Calculated properties

Within DFT (LDA), the (100) surface plane of InGaSSe (No. 31) (5.8 Å thin film) is found to have an ionisation energy of 5.70 eV.
Within hybrid DFT (HSE06), the (100) surface plane of HgZn4S4Se (No. 44) (5.8 Å thin film) is found to have an ionisation energy of 6.24 eV.
A (001) film of RhAsTe (about 12 Å thick, with Bi for the outermost As) was studied in hybrid DFT (HSE06), where its ionisation energy equals 4.73 eV.
Within DFT (r2SCAN), the (110) surface plane of SrIn2I4 (No. 12) (13.3 Å thin film) is found to have an ionisation energy of 5.42 eV.